Calculated properties

monoclinic RbNb$_{3}$Se$_{3}$ (0 0 1) (P2$_{1}$/m) was studied in r²SCAN, where its work function equals 3.25 eV. tetragonal Mg$_{2}$NiZnGe$_{2}$ (1 1 2) (P-4m2) (spin polarisation off) was studied in GGA-PBEsol, where its work function equals 4.20 eV. Within r²SCAN, tetragonal Zr$_{6}$ReOs$_{2}$ (2 1 3) (I4/mcm) is found to have a work function of 3.92 eV. The (10-11) surface of Fe8Sn (R-3) was studied in r²SCAN, where its work function equals 4.34 eV. cubic Mg$_{4}$Pd$_{3}$Cu (2 1 1) (Im-3m) was studied in r²SCAN, where its work function equals 3.86 eV. orthorhombic Tl$_{2}$PdSe$_{2}$ (0 1 0) (Cmc2$_{1}$) was studied in r²SCAN+rVV10, where its work function equals 3.98 eV. Within r²SCAN+rVV10, orthorhombic BaAg$_{2}$P$_{4}$ (1 1 0) (Fddd) is found to have a work function of 4.21 eV. hexagonal Zr$_{3}$S$_{2}$ (10-10) (P6$_{3}$/mmc) was studied in r²SCAN, where its work function equals 4.27 eV. Within r²SCAN, rhombohedral BaPt$_{2}$Cu (01-18) (R-3m) is found to have a work function of 2.44 eV. Within r²SCAN+U, orthorhombic Ni$_{3}$O$_{4}$ (2 0 1) (Cmmm) is found to have a work function of 5.82 eV. hexagonal Ta$_{2}$CuZn$_{3}$ (10-10) (P6$_{3}$/mmc) was studied in r²SCAN, where its work function equals 4.50 eV. cubic La$_{2}$MgBi (1 1 0) (Fm-3m) was studied in r²SCAN, where its work function equals 3.19 eV. orthorhombic Sr$_{7}$LaPt$_{2}$ (1 0 0) (Cmmm) was studied in r²SCAN, where its work function equals 2.62 eV. Within r²SCAN, orthorhombic WRuSi (0 1 2) (Pnma) is found to have a work function of 4.58 eV. Within r²SCAN, the (100) surface of ThSe (Fm-3m) is found to have a work function of 2.38 eV. Within r²SCAN, trigonal Li$_{3}$Ag$_{2}$F$_{4}$ (01-13) (P-3m1) is found to have a work function of 4.88 eV. rhombohedral Hg$_{3}$IrO$_{6}$ (3-2-12) (R-3) was studied in r²SCAN, where its work function equals 5.97 eV. monoclinic CoPtP$_{4}$ (0 0 1) (P2$_{1}$/c) (spin polarisation off) was studied in r²SCAN, where its work function equals 4.93 eV. Within r²SCAN, L21 Ru$_{2}$TaGa (1 1 0) is found to have a work function of 4.56 eV. tetragonal ScZr$_{2}$N$_{3}$ (1 1 0) (P4/nmm) was studied in r²SCAN, where its work function equals 2.10 eV. Within r²SCAN, orthorhombic Nb$_{3}$W (0 1 5) (Immm) is found to have a work function of 3.90 eV. monoclinic MgCrCo$_{2}$P$_{2}$ (1 1 -2) (P2$_{1}$/m) was studied in r²SCAN, where its work function equals 4.25 eV. trigonal Ta$_{2}$VMn$_{3}$ (11-20) (P-3m1) (spin polarisation off) was studied in r²SCAN, where its work function equals 4.73 eV. Within r²SCAN+D4, hexagonal Hf$_{4}$AsN$_{4}$Br$_{2}$ (0001) (P6$_{3}$/mmc) is found to have a work function of 5.74 eV. hexagonal K$_{2}$Cu$_{3}$Se$_{3}$ (10-12) (P6$_{3}$/mcm) was studied in r²SCAN+rVV10, where its work function equals 4.19 eV. trigonal Ca$_{6}$CBi$_{2}$ (0001) (P-3m1) was studied in r²SCAN, where its work function equals 2.90 eV. tetragonal PdZn$_{3}$ (1 1 1) (I4/mmm) was studied in r²SCAN, where its work function equals 4.53 eV. Within r²SCAN, orthorhombic nickel germanide (0 1 1) (Pnma) (spin polarisation off) is found to have a work function of 4.74 eV. Within r²SCAN+rVV10, hexagonal CsCu$_{3}$Se$_{3}$ (10-11) (P6$_{3}$/mcm) is found to have a work function of 4.53 eV. Within r²SCAN+rVV10, orthorhombic ZrNiAl$_{2}$ (1 3 0) (Cmcm) (spin polarisation off) is found to have a work function of 4.11 eV. The (10-2) surface of Sr3Ge2P2 (P21/m) was studied in r²SCAN+rVV10, where its work function equals 2.26 eV. Within r²SCAN+rVV10, monoclinic Te$_{3}$Se (2 0 -3) (C2/m) is found to have a work function of 5.01 eV.